First-principles data

TiGe2O6 (Pbcn), interstitial F by r2SCAN, against HSE06's band edges => defect donor level below the conduction band edge 2.41 eV, acceptor ionization energy ΔE<sub>A</sub> from the valence band edge 1.81 eV, min(E<sub>T</sub> − E<sub>V</sub>, E<sub>C</sub> − E<sub>T</sub>) for the deepest defect level 1.81 eV
RhSe2 (Pnma), interstitial H by a hydrogen-like model (on r2SCAN's band mass) (remark: a hydrogen-like estimate) => defect donor level below the conduction band edge 0.03 eV, min(E<sub>T</sub> − E<sub>V</sub>, E<sub>C</sub> − E<sub>T</sub>) for the deepest defect level 0.03 eV